r²SCAN predicts that SnGeSi (P-3m1, no. 164) (under biaxial strain of +4.5% in the (0001) plane, other dimensions fixed) has a DOS within ~0.2 eV of EF of 0.048 states/eV per atom, a ΔE vs. the undeformed cell of 45.64 meV/atom and an average in-plane stress (tensile positive) of 5.823 GPa.

r²SCAN predicts that W5Ru3 (Pm, no. 6) (lattice parameters set to W5Mo3 values) has a DOS within ~0.2 eV of EF of 0.853 states/eV per atom.

PET-OMat-S+D3(BJ) (machine-learned potential) gives 3R β-CuCNS (R3m, no. 160) a Tr(κL)/3 at room temperature of 4.324 W/mK, an in-plane (⊥ c) lattice thermal conductivity at room temperature of 3.548 W/mK, a κph ∥ c at room temperature of 5.874 W/mK and an isotopically pure lattice thermal conductivity κ_pure at room temperature, averaged over x, y and z of 4.342 W/mK.

r²SCAN predicts that SnGe4 (Imma) (-1.2% biaxial strain in the (100) plane) (remark: without LO-TO splitting) has a highest phonon wavenumber at q = 0 (without LO–TO splitting) of 279 cm^-1.